{"compound": "aqueous [CeF3(OH)(H2O)3]⁻", "system": "capped octahedral, doublet", "method": "B3LYP-D4/C-PCM with 12 explicit outer waters", "d_avg(Ce–F) [Å]": 2.316, "mean Ce–O(hydroxido) bond length [Å]": 2.460, "average cerium–water bond length [Å]": 2.693, "number of H-bonds donated to outer-shell waters": 6, "number of hydrogen bonds accepted from outer-sphere water molecules": 7}